According to DFT-HSE06, low-density amorphous InGaZnO₄ (5.24 g/cm³) with an O vacancy (sample mean, E_F at the conduction-band edge, referenced to ½O₂) (remark: a learned potential made the glass; not checked against measurements) has an E_f at the most stable site (q = +2) of 2.36 eV and an E_f at the most stable site (q = 0) of 2.35 eV.